First-principles data

## tin dioxide (SnO2) (#227)
DFT-PBEsol results
density ρ: 5.585 g cm⁻³
mean nearest-neighbour distance: 2.108 angstrom
unit-cell parameter a: 8.950 angstrom
average distance from the O site to its 3 nearest neighbors: 2.108 angstrom
expt.: SnO2 (P42/mnm): density 6.99 g/cm³

## WC-type molybdenum mononitride
DFT-PBEsol results
density ρ: 9.240 g cm⁻³
mean nearest-neighbour distance: 2.165 angstrom
unit-cell parameter a: 2.843 angstrom
c lattice constant: 2.824 angstrom
minimum nearest-neighbour distance for Mo: 2.165 angstrom
expt.: a = 2.86, c = 2.804 Å (WC type); MoN (hexagonal): density 9.18 g/cm³ (theoretical (full) density)